DFT results

Calculations on L12 Al3Zr in Pm-3m ((110) top surface, current in that plane and perpendicular to [001], single crystal with fully diffuse surfaces) with r2SCAN + a Boltzmann size-effect model (remark: not checked against measurements; its bulk resistivity comes from a calculation that missed its lab check) yield a ρ(295 K) of a square wire, w = h = 5 nm of 27.3 micro-ohm cm, a ρ(295 K) of a square wire, w = h = 10 nm of 18.6 micro-ohm cm and a ρ(295 K) of a square wire, w = h = 20 nm of 14.1 micro-ohm cm.
Calculations on the uncharged aqueous species [MoCl<sub>3</sub>(OH)(H<sub>2</sub>O)<sub>2</sub>] (S = 1 state in an octahedral environment) with ωB97M-V/SMD//B3LYP-D4 with 12 explicit outer waters yield a net IAO charge on the outer-sphere waters of 0.35 e.
Calculations on a gain peak (mostly the twist of NH2 bonded to two Si; the higher in wavenumber of 2 such) in the infrared difference spectrum (after less before, reacting groups only, field normal to the surface, 20 cm-1 line width) of the step N-MoF5* + NH3 → N-MoF4(NH2)* + HF (earlier: MoF6 binds at N-H and loses F as HF; one surface proton had also moved) on NH<sub>2</sub>/NH-terminated β-Si<sub>3</sub>N<sub>4</sub>(0001) (6.0 NH<sub>2</sub> nm⁻², 6.0 NH nm⁻²) (cell area 1.5 nm²) with r2SCAN+rVV10 (remark: such values missed their lab check in r2SCAN+rVV10; the product may have lower forms) yield a wave number (harmonic) of 1129 cm⁻¹.
With r2SCAN+rVV10//rev-vdW-DF2, we obtain for the reaction Si2* → 2 Si* on Si-terminated TaSi2(10-12) (remark: not checked against measurements; the surface itself rearranges) a reaction energy for separately adsorbed reactants and products of 0.38 eV.
With r2SCAN+rVV10, we obtain for the reaction F* + SiF3* → SiF4 (ligand's removal by a reducing agent's fragment; following SiF4 → SiF3* + F*; the grafted Si is bonded to three Ru of the surface) on clean (0001) surface of Ru (1.01 nm² surface cell) a ZPE contribution to the activation energy of 0.01 eV and a ΔZPE of reaction (to separated products) of 0.03 eV.
Calculations on SiHOC(CH3)(CHC(CH3)(O)) adsorbed on Ni/Si-terminated NiSi(010) (axes b < a < c) with rev-vdW-DF2 yield an O-Si bond length of the adsorbed species of 1.93 Å and a Si-H bond length of the adsorbed species of 1.50 Å.
Calculations on SiCl4 adsorbed on amorphous SiO2 with 2.1 OSiMe3 and 2.1 OH per nm² (coverage 0.69 per nm², intact) with RPA+rSE@PBEsol//r2SCAN+rVV10 (remark: not checked against measurements; one small patch, and a learned potential made the glass) yield an electronic adsorption energy ΔE<sub>ads</sub>, exothermic negative of -0.44 eV.
Calculations on Hhfac adsorbed on Cu(111) (Hhfac: hexafluoroacetylacetone (enol)) with rev-vdW-DF2 yield a maximum O–C bond distance in the adsorbate of 1.31 Å, a longest C-C bond length in the adsorbate of 1.55 Å and a maximum C–F bond distance in the adsorbate of 1.36 Å.
Calculations on one H2 molecule on free-standing pristine monolayer InSe with transition-state theory on rev-vdW-DF2 on r2SCAN+rVV10 geometries (remark: not checked against measurements; rough, by a factor of ten or more; no tunnelling) yield a log10 of the crossing frequency in s⁻¹ through a single pore from the gas at 1 bar, 25 °C of -23.2 and a log10 of the crossing frequency in s⁻¹ through a single pore from the gas at 1 bar, 400 °C of -6.3.
With ωB97M-V//ωB97X-D3(BJ), we obtain for gaseous CoI(CO)2⁺ (cation of: dicarbonyliodocobalt) (remark: a ground state's spin is unsure) a spin multiplicity of the ground state of 4.
With r2SCAN, we obtain for NiAl (nickel monoaluminide) in Pm-3m, No. 221 (under isotropic tensile stress) (remark: past the first instability in r2SCAN) a hydrostatic tensile stress at a mean linear strain of 10% of 27.1 GPa, a hydrostatic tensile stress at a mean linear strain of 12% of 28.6 GPa, a hydrostatic tensile stress at a mean linear strain of 14% of 29.3 GPa, a hydrostatic tensile stress at a mean linear strain of 16% of 29.4 GPa, a hydrostatic tensile stress at a mean linear strain of 18% of 29.0 GPa and a hydrostatic tensile stress at a mean linear strain of 20% of 28.4 GPa.
With r2SCAN, we obtain for a molybdenum-on-ruthenium substitution in Ru-Ti compound RuTi in Pm-3m, No. 221 (remark: not checked against measurements) a solution energy of Mo relative to bulk Mo and bulk Ru of 1.15 eV.
With r2SCAN with semicore states, we obtain for a Zn atom (bonded to 4 O at 1.91 to 1.98 Å) in InGaZnO<sub>4</sub> (amorphous, quench rate = 3 K/ps) (undefected host, quenched structure no. 8) (remark: such values missed their lab check; a learned potential made the glass) a ⁶⁷Zn C_Q of 16.9 MHz.
With PBEsol, we obtain for the band of the rock of GeH3 bonded to Ge (mixed with the rock of GeH3 bonded to Si; 2 modes per cell) at the reacting site after the step Ge2H6(g) → GeH3* + GeH3* (at neighbouring atoms of two dimers in one row (bare Si and bare Ge)) on (001) face of silicon (2×1 structure, rest of the surface covered with H) (cell area 2.4 nm²) (remark: not checked against measurements; the product may have lower forms; rough, from few k-points) a per-cell infrared absorption intensity summed over x and y in the surface plane of 3.6 km/mol.
Calculations on H2O adsorbed on a full inhibitor layer of butanal (bound by butanal → C4H7O* + ½ H2; 4.0 per nm²) on bare tungsten(110) (1.48 nm² slab cell, gas phase at 10 Pa) with transition-state theory on rev-vdW-DF2//r2SCAN+rVV10 (remark: r2SCAN+rVV10 missed its lab check on layers' densities and losses) yield a base-10 logarithm of the equilibrium fractional coverage of the intact adsorbate at 250 °C, without reactions of -7.3.
With binary-encounter-Bethe (BEB) theory on Hartree-Fock orbitals with an ωB97M-V threshold, we obtain for gaseous Al(acac)2 (name: bis(acetylacetonato)aluminium) (remark: not checked against measurements) a Maxwellian electron-impact ionization rate coefficient at T<sub>e</sub> = 2 eV of 2.3e-15 m³/s, a Maxwellian electron-impact ionization rate coefficient at T<sub>e</sub> = 3 eV of 9.2e-15 m³/s, a Maxwellian electron-impact ionization rate coefficient at T<sub>e</sub> = 5 eV of 4.2e-14 m³/s and a Maxwellian electron-impact ionization rate coefficient at T<sub>e</sub> = 10 eV of 2e-13 m³/s.